## Ag₃BiS₄ in I4̄2m, tetragonal
DFT-HSE06 results
remark: doubtful
calculated band gap: 0.24 eV